Relaxed structures from a DFT study of La on Zr's site next to a vacancy of O in ZrO2 (P21/c)

They can include metastable forms and reference structures, such as a clean host or a free molecule. Learned potentials proposed many of the starting structures, and made any amorphous part.

A periodic cell (LaO95Zr47, charge +1), relaxed in r2SCAN:
143
Lattice="-4.2817 -10.4501 -5.2588 4.2817 -10.4501 5.2588 -11.1779 5.2251 5.2588" pbc="T T T"
Zr -3.352 -10.222 -3.727
O -4.965 -9.115 -2.74
O -4.49 -11.79 -2.485
O -4.487 -6.595 -2.524
O -7.717 -9.471 -1.941
O -2.659 -14.844 -1.784
O -2.626 -9.572 -1.818
O -2.667 -4.409 -1.804
Zr -6.046 -10.671 -1.533
Zr -6.056 -5.475 -1.542
Zr -3.839 -13.282 -1.104
Zr -8.97 -8.052 -1.111
Zr -3.814 -8.061 -1.095
O -2.049 -17.561 -0.942
O -2.115 -12.204 -0.83
O -7.265 -12.146 -0.8
O -12.398 -6.961 -0.826
O -2.079 -6.965 -0.78
O -7.25 -6.95 -0.803
O -5.407 -14.418 -0.103
O -0.245 -14.397 -0.135
O -10.539 -9.177 -0.12
O -5.363 -9.19 -0.107
O -0.267 -9.196 -0.133
O -10.521 -3.953 -0.111
O -5.434 -3.991 -0.114
O -0.244 -3.97 -0.108
O -0.067 -19.493 0.007
O -4.911 -11.728 0.129
O -10.06 -6.492 0.107
O -4.913 -6.517 0.106
O -3.081 -13.937 0.832
O -8.188 -8.75 0.774
O -3.016 -8.733 0.826
O -13.258 -3.514 0.819
O -8.218 -3.475 0.832
O -3.108 -3.536 0.848
Zr -1.296 -18.103 1.084
Zr -1.356 -12.886 1.084
Zr -6.499 -12.836 1.107
Zr -11.635 -7.632 1.082
Zr -6.49 -7.625 1.101
Zr -1.334 -7.591 1.098
Zr -11.606 -2.392 1.12
Zr -6.497 -2.39 1.112
Zr -1.363 -2.427 1.118
Zr 0.82 -10.333 1.322
Zr 0.913 -15.457 1.522
Zr -9.398 -10.24 1.524
Zr -4.229 -10.238 1.529
Zr -9.399 -5.015 1.532
Zr -4.296 -5.021 1.524
Zr 0.91 -4.989 1.519
Zr -4.251 0.203 1.515
Zr -4.267 -15.438 1.558
O -2.578 -16.645 1.771
O -7.67 -11.334 1.834
O -2.457 -11.293 1.808
O -12.815 -6.106 1.804
O -7.67 -6.101 1.813
O -2.553 -6.117 1.818
O -7.676 -0.857 1.811
O -2.546 -0.922 1.836
O -0.701 -14.36 2.493
O -5.826 -14.316 2.529
O -10.98 -9.113 2.508
O -5.793 -9.109 2.517
O -10.96 -3.883 2.526
O -5.849 -3.872 2.521
O -0.687 -3.883 2.525
O -5.827 1.342 2.523
O -5.357 -17.017 2.743
O -0.146 -11.803 2.715
O -0.327 -9.145 2.65
O -10.491 -6.585 2.716
O -5.351 -6.577 2.745
O -0.247 -6.537 2.737
O -5.346 -1.328 2.737
O -5.32 -11.784 2.752
O -10.483 -11.742 2.756
O -10.491 -1.345 2.764
O -8.636 -14.785 3.449
O -3.492 -14.808 3.433
O -8.625 -9.563 3.419
O -3.44 -9.552 3.443
O -3.531 -4.344 3.447
O -8.676 -4.377 3.492
O -8.672 0.887 3.46
Zr -6.928 -15.885 3.745
Zr -12.074 -10.659 3.716
Zr -6.89 -10.653 3.733
Zr -1.745 -10.684 3.742
Zr -12.098 -5.468 3.679
Zr -6.925 -5.445 3.742
Zr -1.83 -5.402 3.72
Zr -12.08 -0.212 3.734
Zr -6.945 -0.206 3.727
Zr -9.821 -8.081 4.126
Zr -4.68 -13.277 4.164
Zr 0.437 -13.338 4.167
Zr -9.763 -13.238 4.16
Zr -4.683 -8.049 4.155
Zr 0.341 -7.877 4.244
Zr -9.837 -2.825 4.166
Zr -4.706 -2.818 4.165
Zr -9.88 2.437 4.152
O -2.933 -12.192 4.43
O -8.102 -6.981 4.424
O -8.113 -1.76 4.433
O 2.136 -12.347 4.486
O -8.077 -12.144 4.468
O -2.945 -6.965 4.456
O -6.262 -9.167 5.149
O -6.276 -3.949 5.145
O -1.125 -9.153 5.186
O -10.985 -6.53 5.282
O -10.979 -11.684 5.377
O -5.748 -11.706 5.378
O -0.628 -11.721 5.361
O -5.782 -6.482 5.357
O -0.631 -6.494 5.385
O -10.933 -1.278 5.386
O -5.792 -1.26 5.367
O -10.934 3.937 5.447
O 1.401 -9.021 5.704
O -9.095 -8.719 6.065
O -3.957 -8.698 6.091
O -3.934 -3.483 6.062
O -9.099 1.756 6.086
O -9.12 -3.487 6.189
Zr -7.364 -7.597 6.363
Zr -2.262 -7.622 6.4
Zr -7.359 -2.372 6.364
Zr -5.138 -10.221 6.802
Zr -5.139 -4.996 6.794
O -8.657 -6.086 6.953
O -8.528 -0.831 7.044
O -8.545 -11.336 7.085
O -3.392 -6.073 7.073
O -6.729 -9.108 7.779
O -6.615 -3.766 7.753
O -6.219 -6.577 7.955
La -7.988 -5.268 9.083

A periodic cell (LaO95Zr47, net moment 1 μB), relaxed in r2SCAN:
143
Lattice="-4.2817 -10.4501 -5.2588 4.2817 -10.4501 5.2588 -11.1779 5.2251 5.2588" pbc="T T T"
Zr -3.352 -10.225 -3.722
O -4.968 -9.115 -2.732
O -4.489 -11.793 -2.479
O -4.488 -6.589 -2.524
O -7.743 -9.511 -1.899
O -2.651 -14.833 -1.793
O -2.628 -9.579 -1.81
O -2.673 -4.412 -1.798
Zr -6.048 -10.674 -1.53
Zr -6.058 -5.466 -1.541
Zr -3.83 -13.284 -1.101
Zr -8.97 -8.056 -1.112
Zr -3.823 -8.062 -1.101
O -2.042 -17.544 -0.93
O -7.257 -12.167 -0.809
O -2.107 -12.199 -0.826
O -12.396 -6.959 -0.826
O -7.246 -6.96 -0.814
O -2.089 -6.972 -0.81
O -5.404 -14.423 -0.108
O -0.25 -14.397 -0.128
O -10.541 -9.177 -0.125
O -5.388 -9.192 -0.108
O -0.265 -9.18 -0.14
O -10.523 -3.955 -0.116
O -5.435 -3.989 -0.109
O -0.243 -3.97 -0.107
O -0.068 -19.491 0.017
O -4.917 -11.729 0.129
O -10.06 -6.492 0.108
O -4.916 -6.513 0.107
O -3.077 -13.939 0.826
O -8.205 -8.729 0.791
O -3.055 -8.72 0.82
O -13.256 -3.515 0.822
O -8.223 -3.474 0.833
O -3.112 -3.526 0.86
Zr -1.308 -18.093 1.083
Zr -1.347 -12.868 1.09
Zr -6.5 -12.84 1.108
Zr -11.639 -7.626 1.087
Zr -6.493 -7.622 1.101
Zr -1.347 -7.598 1.093
Zr -11.606 -2.387 1.118
Zr -6.498 -2.392 1.115
Zr -1.354 -2.427 1.118
Zr 0.821 -10.263 1.405
Zr -4.261 -15.454 1.535
Zr 0.908 -15.453 1.524
Zr -9.403 -10.233 1.529
Zr -4.246 -10.236 1.527
Zr -9.401 -5.012 1.531
Zr -4.287 -5.022 1.531
Zr 0.91 -4.993 1.515
Zr -4.247 0.205 1.511
O -2.558 -16.611 1.778
O -7.671 -11.325 1.824
O -2.499 -11.311 1.806
O -12.808 -6.102 1.813
O -7.666 -6.09 1.805
O -2.543 -6.109 1.818
O -7.676 -0.854 1.807
O -2.536 -0.909 1.823
O -0.699 -14.35 2.5
O -5.825 -14.323 2.519
O -10.98 -9.101 2.51
O -5.816 -9.106 2.516
O -0.594 -9.089 2.54
O -10.959 -3.879 2.523
O -5.843 -3.876 2.524
O -0.683 -3.887 2.524
O -5.822 1.344 2.505
O -5.349 -17.021 2.74
O -0.184 -11.796 2.734
O -10.487 -6.575 2.729
O -5.352 -6.579 2.744
O -0.216 -6.541 2.728
O -5.349 -1.335 2.743
O -5.337 -11.79 2.751
O -10.483 -11.739 2.758
O -10.49 -1.34 2.758
O -8.632 -14.791 3.449
O -3.501 -14.813 3.436
O -8.639 -9.571 3.434
O -3.486 -9.575 3.449
O -8.668 -4.37 3.483
O -3.523 -4.36 3.461
O -8.669 0.893 3.454
Zr -6.923 -15.889 3.738
Zr -12.078 -10.666 3.724
Zr -1.771 -10.685 3.733
Zr -6.898 -10.65 3.736
Zr -12.085 -5.461 3.703
Zr -6.926 -5.446 3.741
Zr -1.8 -5.425 3.725
Zr -12.085 -0.214 3.731
Zr -6.943 -0.205 3.724
Zr -9.83 -8.068 4.141
Zr 0.377 -7.989 4.142
Zr -4.685 -13.282 4.158
Zr 0.435 -13.327 4.173
Zr -9.769 -13.242 4.164
Zr -4.69 -8.052 4.158
Zr -9.839 -2.824 4.163
Zr -4.699 -2.828 4.163
Zr -9.883 2.443 4.153
O -2.944 -12.201 4.434
O -8.092 -6.993 4.408
O -2.943 -6.974 4.442
O -8.107 -1.751 4.427
O 2.148 -12.365 4.482
O -8.075 -12.156 4.459
O -6.276 -3.951 5.145
O -6.261 -9.168 5.151
O -1.107 -9.178 5.15
O -10.975 -6.514 5.321
O -10.962 -11.68 5.376
O -5.751 -11.703 5.377
O -0.637 -11.728 5.372
O -5.78 -6.48 5.355
O -0.609 -6.517 5.368
O -10.94 -1.271 5.375
O -5.787 -1.258 5.37
O -10.92 3.925 5.464
O 1.369 -8.942 5.812
O -9.099 -8.714 6.072
O -3.943 -8.699 6.082
O -3.936 -3.481 6.068
O -9.093 1.753 6.082
O -9.125 -3.453 6.157
Zr -7.373 -7.582 6.369
Zr -2.231 -7.615 6.374
Zr -7.353 -2.366 6.362
Zr -5.136 -10.21 6.799
Zr -5.137 -5.002 6.796
O -8.64 -6.083 6.933
O -8.523 -0.828 7.042
O -8.54 -11.326 7.073
O -3.379 -6.077 7.062
O -6.605 -3.76 7.749
O -6.731 -9.104 7.782
O -6.2 -6.579 7.95
La -8.011 -5.253 9.068

A periodic cell (LaO95Zr47, charge -1), relaxed in r2SCAN:
143
Lattice="-4.2817 -10.4501 -5.2588 4.2817 -10.4501 5.2588 -11.1779 5.2251 5.2588" pbc="T T T"
Zr -3.349 -10.227 -3.715
O -4.968 -9.119 -2.726
O -4.492 -11.797 -2.475
O -4.489 -6.591 -2.524
O -7.753 -9.527 -1.886
O -2.646 -14.83 -1.795
O -2.628 -9.58 -1.806
O -2.674 -4.417 -1.796
Zr -6.049 -10.673 -1.53
Zr -6.059 -5.461 -1.541
Zr -3.826 -13.285 -1.099
Zr -8.969 -8.06 -1.114
Zr -3.828 -8.064 -1.104
O -2.027 -17.538 -0.922
O -7.257 -12.17 -0.813
O -2.111 -12.19 -0.823
O -12.396 -6.956 -0.818
O -7.243 -6.967 -0.818
O -2.097 -6.968 -0.825
O -5.407 -14.399 -0.117
O -0.252 -14.403 -0.124
O -10.541 -9.178 -0.128
O -5.402 -9.19 -0.11
O -0.268 -9.165 -0.149
O -10.518 -3.955 -0.119
O -5.433 -3.988 -0.107
O -0.24 -3.974 -0.105
O -0.061 -19.489 0.029
O -4.921 -11.722 0.129
O -10.06 -6.493 0.113
O -4.917 -6.51 0.108
O -3.078 -13.939 0.822
O -8.21 -8.722 0.799
O -3.079 -8.709 0.814
O -13.247 -3.52 0.823
O -8.223 -3.47 0.834
O -3.114 -3.522 0.869
Zr -1.315 -18.087 1.084
Zr -1.34 -12.86 1.092
Zr -6.497 -12.841 1.106
Zr -11.641 -7.624 1.093
Zr -6.491 -7.623 1.1
Zr -1.352 -7.598 1.084
Zr -11.601 -2.386 1.116
Zr -6.494 -2.391 1.113
Zr -1.349 -2.432 1.118
Zr -4.265 -15.457 1.522
Zr 0.906 -15.454 1.524
Zr -9.404 -10.231 1.533
Zr -4.247 -10.235 1.529
Zr 0.835 -10.216 1.455
Zr -9.399 -5.01 1.528
Zr -4.278 -5.024 1.538
Zr 0.909 -5.002 1.517
Zr -4.241 0.21 1.497
O -2.552 -16.595 1.78
O -7.672 -11.32 1.82
O -2.519 -11.319 1.802
O -12.803 -6.104 1.823
O -7.664 -6.088 1.8
O -2.538 -6.106 1.822
O -7.674 -0.852 1.804
O -2.527 -0.9 1.81
O -0.699 -14.364 2.501
O -5.826 -14.325 2.515
O -10.979 -9.095 2.513
O -5.824 -9.106 2.516
O -0.708 -9.082 2.487
O -10.954 -3.878 2.519
O -5.839 -3.879 2.524
O -0.677 -3.895 2.522
O -5.816 1.345 2.493
O -0.218 -11.832 2.728
O -10.482 -6.569 2.735
O -5.353 -6.581 2.744
O -0.2 -6.558 2.725
O -5.348 -1.339 2.742
O -5.345 -17.023 2.751
O -5.344 -11.793 2.75
O -10.48 -11.739 2.76
O -10.488 -1.337 2.753
O -3.505 -14.816 3.447
O -8.645 -9.573 3.442
O -8.664 0.899 3.449
O -8.627 -14.792 3.451
O -3.499 -9.587 3.452
O -8.66 -4.367 3.472
O -3.517 -4.368 3.47
Zr -6.92 -15.893 3.737
Zr -12.078 -10.673 3.73
Zr -1.755 -10.683 3.724
Zr -6.902 -10.648 3.736
Zr -12.075 -5.458 3.722
Zr -6.924 -5.448 3.74
Zr -1.776 -5.445 3.736
Zr -12.083 -0.215 3.728
Zr -6.938 -0.206 3.719
Zr 0.434 -8.095 4.065
Zr -4.678 -13.28 4.155
Zr 0.436 -13.325 4.171
Zr -9.77 -13.246 4.167
Zr -9.837 -8.058 4.153
Zr -4.687 -8.058 4.16
Zr -9.838 -2.826 4.158
Zr -4.693 -2.836 4.161
Zr -9.883 2.444 4.156
O -2.943 -12.201 4.435
O -8.091 -6.994 4.406
O -2.954 -6.974 4.436
O -8.102 -1.744 4.42
O 2.162 -12.389 4.478
O -8.071 -12.161 4.455
O -1.095 -9.178 5.131
O -6.274 -3.953 5.143
O -6.262 -9.17 5.153
O -10.976 -6.519 5.332
O -10.946 -11.68 5.376
O -5.749 -11.701 5.376
O -0.636 -11.734 5.376
O -5.781 -6.478 5.355
O -0.647 -6.477 5.386
O -10.939 -1.267 5.365
O -5.784 -1.258 5.373
O -10.906 3.912 5.482
O 1.357 -8.898 5.864
O -9.1 -8.712 6.078
O -3.936 -8.699 6.076
O -3.937 -3.479 6.072
O -9.117 -3.442 6.12
O -9.086 1.744 6.082
Zr -7.377 -7.572 6.376
Zr -2.207 -7.602 6.358
Zr -7.35 -2.368 6.361
Zr -5.131 -10.202 6.796
Zr -5.134 -5.007 6.8
O -8.627 -6.081 6.937
O -8.52 -0.832 7.042
O -8.536 -11.325 7.067
O -3.378 -6.082 7.067
O -6.597 -3.76 7.748
O -6.732 -9.105 7.784
O -6.183 -6.586 7.95
La -8.022 -5.246 9.074

A periodic cell (LaO191Zr95, charge +1), relaxed in r2SCAN:
287
Lattice="12.0494 0 -10.5175 -14.5882 -5.2251 -5.2588 -8.5635 10.4501 -10.5175" pbc="T T T"
Zr -10.2 5.45 -24.759
O -6.633 6.577 -23.765
O -11.292 3.885 -23.546
O -9.461 6.094 -22.84
O -4.299 6.101 -22.829
Zr -12.871 5 -22.558
Zr -7.729 5.012 -22.552
Zr -5.488 7.619 -22.133
O -8.907 3.474 -21.857
O -7.055 1.286 -21.152
O -7.066 6.497 -21.146
O -1.914 6.5 -21.149
O -11.737 3.951 -20.919
O -6.585 3.964 -20.91
O -1.433 9.176 -20.912
O -9.884 1.733 -20.215
O -4.721 1.739 -20.212
O -9.898 6.969 -20.22
O -4.737 6.964 -20.219
O 0.42 6.963 -20.217
Zr -13.322 2.835 -19.932
Zr -8.156 2.84 -19.928
Zr -2.998 2.84 -19.925
Zr -3.015 8.066 -19.929
Zr 2.151 8.064 -19.931
Zr -5.909 0.232 -19.503
Zr -16.231 5.438 -19.513
Zr -11.088 5.456 -19.5
Zr -5.924 5.45 -19.504
Zr -0.791 5.459 -19.521
O -14.501 4.349 -19.232
O -9.353 4.356 -19.226
O -4.191 4.351 -19.214
O 0.969 9.576 -19.225
O -7.499 1.334 -18.53
O -2.308 1.345 -18.516
O -12.682 6.568 -18.519
O -7.503 6.57 -18.521
O -2.358 6.574 -18.518
O 2.804 6.586 -18.514
O -7.018 -1.353 -18.306
O -17.334 3.869 -18.292
O -12.176 3.881 -18.29
O -7.028 3.878 -18.285
O -1.86 3.885 -18.288
O -1.873 9.107 -18.29
O -10.306 0.876 -17.616
O -5.169 0.876 -17.579
O 0.056 0.912 -17.598
O -15.51 6.043 -17.587
O -10.341 6.114 -17.593
O -5.177 6.098 -17.583
O -0.04 6.112 -17.6
O 5.112 6.058 -17.558
Zr -8.584 -0.236 -17.319
Zr -3.436 -0.221 -17.302
Zr -18.905 4.995 -17.299
Zr -13.749 5.004 -17.302
Zr -8.613 5.014 -17.307
Zr -3.447 5.005 -17.299
Zr 1.661 5.057 -17.319
Zr -11.515 2.396 -16.879
Zr -6.363 2.395 -16.875
Zr -1.199 2.398 -16.882
Zr -6.364 7.617 -16.879
Zr -1.226 7.634 -16.872
Zr 3.947 7.623 -16.872
Zr -11.545 7.651 -16.886
O -4.621 -1.742 -16.594
O -14.932 3.479 -16.591
O -9.788 3.488 -16.594
O -4.631 3.483 -16.588
O 0.541 3.495 -16.583
O -4.637 8.712 -16.584
O 0.526 8.7 -16.598
O -2.773 -3.955 -15.881
O -13.091 1.264 -15.894
O -7.935 1.252 -15.906
O -2.775 1.269 -15.896
O 2.369 1.301 -15.854
O -13.086 6.476 -15.885
O -7.935 6.489 -15.895
O -2.792 6.494 -15.886
O 2.37 6.483 -15.882
O -7.45 -1.274 -15.682
O -2.298 -1.269 -15.663
O -17.759 3.95 -15.654
O -12.602 3.945 -15.659
O -7.462 3.952 -15.657
O -2.298 3.956 -15.665
O 2.86 3.956 -15.654
O -7.458 9.178 -15.659
O -2.306 9.176 -15.662
O -5.613 -3.48 -14.951
O -15.911 1.738 -14.962
O -10.753 1.717 -14.982
O -0.468 1.744 -14.955
O -10.752 6.951 -14.965
O -0.46 6.959 -14.963
O -0.454 -3.468 -14.95
O -5.621 1.749 -14.942
O -15.938 6.913 -14.927
O -5.617 6.965 -14.949
Zr -9.023 -2.409 -14.7
Zr -3.877 -2.394 -14.671
Zr 1.28 -2.395 -14.668
Zr -19.335 2.837 -14.665
Zr -14.189 2.838 -14.673
Zr -9.03 2.823 -14.68
Zr -3.879 2.83 -14.673
Zr 6.484 2.799 -14.695
Zr -9.032 8.044 -14.68
Zr -3.887 8.055 -14.668
Zr 1.227 2.824 -14.643
Zr -11.965 0.22 -14.272
Zr -6.797 0.21 -14.256
Zr 3.525 0.204 -14.265
Zr -11.934 5.441 -14.255
Zr -6.79 5.438 -14.251
Zr -1.653 0.208 -14.247
Zr -17.115 5.429 -14.23
Zr -1.657 5.45 -14.249
Zr 3.518 5.47 -14.226
O -10.245 -0.904 -13.979
O -5.058 -0.859 -13.975
O 0.096 -0.866 -13.974
O -10.214 4.33 -13.951
O 5.199 4.255 -14.009
O -20.511 4.371 -13.968
O -5.06 4.355 -13.963
O 0.075 4.359 -13.962
O -5.068 9.58 -13.964
O -15.376 4.334 -13.941
O -3.223 -3.88 -13.255
O -13.522 1.35 -13.266
O -8.373 1.337 -13.277
O -3.226 1.338 -13.264
O 1.946 1.339 -13.262
O 7.1 1.338 -13.262
O -13.51 6.551 -13.251
O -8.367 6.561 -13.262
O -3.231 6.561 -13.255
O 1.937 6.573 -13.256
O -7.897 -1.362 -13.072
O -13.047 -1.338 -13.04
O -2.735 -1.345 -13.04
O 2.43 -1.332 -13.042
O -18.202 3.88 -13.016
O -13.032 3.877 -13.025
O -7.884 3.867 -13.023
O -2.74 3.875 -13.033
O 2.401 3.882 -13.038
O -7.871 9.1 -13.024
O 4.337 0.984 -12.468
O -11.196 0.891 -12.359
O -6.049 -4.383 -12.332
O -6.081 0.839 -12.288
O -16.332 0.898 -12.333
O -0.891 0.875 -12.339
O 9.433 0.869 -12.314
O -11.181 6.1 -12.332
O -6.053 6.077 -12.31
O -0.898 6.101 -12.333
Zr -9.503 -0.242 -12.112
Zr 6.005 -0.225 -12.057
Zr -14.595 -0.19 -12.049
Zr -4.318 -0.224 -12.043
Zr 0.833 -0.222 -12.048
Zr -14.618 5.004 -12.04
Zr -9.454 5.018 -12.05
Zr -4.311 5.005 -12.042
Zr 0.826 5.008 -12.042
Zr -7.22 -2.864 -11.654
Zr -2.087 -2.831 -11.616
Zr -17.529 2.401 -11.613
Zr -12.37 2.405 -11.623
Zr -7.225 2.4 -11.622
Zr -2.085 2.384 -11.619
Zr 3.074 2.396 -11.632
Zr 8.24 2.39 -11.62
Zr -12.373 7.618 -11.616
Zr -7.223 7.617 -11.619
Zr -2.08 7.619 -11.615
O -5.494 -1.774 -11.374
O -10.681 -1.738 -11.341
O -0.351 -1.741 -11.342
O 4.778 -1.69 -11.314
O -15.8 3.493 -11.314
O -10.637 3.5 -11.301
O -5.498 3.454 -11.344
O -0.354 3.486 -11.34
O 4.795 3.511 -11.331
O -10.643 8.71 -11.33
O -5.492 8.695 -11.336
O -8.833 1.258 -10.663
O -8.818 -3.962 -10.644
O -3.666 -3.957 -10.624
O -13.92 1.286 -10.625
O -3.666 1.266 -10.638
O 1.505 1.27 -10.645
O 6.66 1.265 -10.643
O -8.799 6.49 -10.629
O -3.658 6.492 -10.624
O -8.372 -1.306 -10.501
O -3.185 -1.265 -10.422
O 1.972 -1.267 -10.406
O -13.437 -1.247 -10.399
O -13.469 3.961 -10.4
O -8.312 3.954 -10.393
O -3.174 3.96 -10.403
O 1.975 3.952 -10.412
O -8.317 9.184 -10.398
O 3.853 1.693 -9.754
O -11.644 -3.477 -9.689
O -6.499 -3.486 -9.709
O -11.571 1.729 -9.698
O -1.324 1.732 -9.715
O -6.492 6.993 -9.675
O -6.51 1.743 -9.59
Zr -15.008 -2.38 -9.397
Zr -9.925 -2.434 -9.432
Zr -4.761 -2.381 -9.416
Zr 0.395 -2.391 -9.415
Zr 0.391 2.83 -9.423
Zr -9.889 2.866 -9.423
Zr -4.744 2.853 -9.413
Zr -7.744 0.118 -9.203
Zr -12.785 0.228 -8.987
Zr -2.524 0.214 -8.984
Zr 2.633 0.217 -8.996
Zr 7.797 0.208 -8.999
Zr -7.656 5.462 -8.99
Zr -2.509 5.45 -8.986
O -6.04 -0.854 -8.831
O -16.226 -0.867 -8.695
O -0.779 -0.868 -8.707
O 4.354 -0.886 -8.689
O -11.014 -0.833 -8.706
O -11.103 4.355 -8.713
O -5.91 4.401 -8.732
O -0.784 4.352 -8.7
O -9.26 -3.89 -8.011
O 1.064 1.347 -8.014
O 6.218 1.331 -8.018
O -3.997 1.458 -8.028
O -4.093 6.578 -7.991
O -8.89 1.32 -7.877
O -3.607 -1.356 -7.822
O -13.876 -1.328 -7.763
O -8.699 -1.337 -7.798
O 1.545 -1.345 -7.772
O -8.805 3.923 -7.782
O -3.589 3.937 -7.755
O -12.065 -4.359 -7.059
O -1.739 0.885 -7.072
O 3.391 0.887 -7.083
Zr -10.303 -0.232 -6.776
Zr -0.031 -0.224 -6.783
Zr 5.107 -0.224 -6.789
Zr -5.167 5.026 -6.794
La -5.363 -0.047 -6.69
Zr -13.243 -2.833 -6.354
Zr -2.861 2.435 -6.36
Zr 2.19 2.396 -6.376
Zr -8.116 -2.885 -6.349
Zr -8.214 2.576 -6.276
O -6.323 3.345 -6.202
O -11.498 -1.734 -6.089
O -1.229 -1.731 -6.072
O -1.174 3.528 -6.054
O -6.413 -1.898 -6.029
O -9.704 -3.972 -5.359
O 0.646 1.27 -5.375
O -4.336 1.407 -5.253
O -9.187 -1.266 -5.158
O -4.024 -1.292 -5.062
O -4.074 3.998 -5.138
O -7.154 1.429 -4.822
O -2.074 1.721 -4.431
Zr -5.626 -2.436 -4.135
Zr -3.324 0.224 -3.713
Zr 1.764 0.208 -3.726
O -6.82 -0.926 -3.426
O -1.621 -0.882 -3.425
O 0.216 1.351 -2.725
O -4.481 -1.344 -2.481
Zr -0.88 -0.225 -1.512
